Computed values

compound & space group & functional & remark & bulk modulus K [GPa] \\
\hline
ZnSbO2F & P21/m & rVV10 & - & 61 \\
PtIrNi2Al4 & Pmm2 & MACE-MPA-0 (machine-learned potential) & - & 194 \\
In2AsPSe6Te2 & P1 & PBEsol & - & 22 \\
MgY3N & Pm-3m & optB86b-vdW & - & 76 \\
MgLa2FeSe6 & R-3 & PBEsol & - & 63 \\
HgAlSCl & P3m1 & rVV10 & - & 23 \\
V2Pd5Pt & I4/mmm & PBEsol & not the ground state & 223 \\
YSc5Se3S3 & Cm & PET-OMat-S (machine-learned potential) & - & 87 \\
Si6CSn4Ge & P1 & PET-OMAD-S (machine-learned potential) & - & 74 \\
Ag2CuAl3 & Cmmm & PET-OMat-S (machine-learned potential) & - & 90 \\
Be5S4Te & I-4m2 & PBEsol & - & 87 \\
BiSb5WO12 & P1 & MACE-MPA-0 (machine-learned potential) & - & 19 \\